We ran r2SCAN+rVV10 on the reaction NMe2* + H* → HNMe2 (ligand's removal by adsorbed hydrogen; following HNMe2 → NMe2* + H*) on clean Ru(0001) (surface cell area 1.01 nm²) (remark: not checked against measurements) and found that its energy change of reaction, final state = separated products is 1.89 eV, its pre-desorption reaction energy (to adsorbed products) is 0.29 eV and its desorption energy of the gaseous product is 1.59 eV.

We ran optB88-vdW//rev-vdW-DF2 on the reaction CH3OH* + F* → CH3O* + HF* on Mo(110) precovered with 10.7 F per nm² (1.12 nm² cell) (remark: not checked against measurements; the layer rearranges into a lower form than its reference; the layer rearranges into a higher form than its reference, and a lower one may exist; an adsorbed state may be short-lived; the layer has a lower arrangement that the search missed) and found that its energy change of the surface reaction, each species adsorbed on its own is -0.05 eV.